First-principles data

Calculations on B₅P₃AsSb (space group R3m, No. 160) with MACE-MPA-0 (machine-learned potential) yield a bulk modulus of 150 GPa. Calculations on La2In2Si3Ge (space group P3m1) with DFT-PBEsol yield a bulk modulus of 70 GPa. With DFT-PBEsol, we obtain for K3RbBr4 (space group Cmmm) a bulk modulus of 15 GPa. Calculations on PdPt₃Si₂ (space group C222, No. 21) with DFT-r2SCAN yield a bulk modulus of 214 GPa.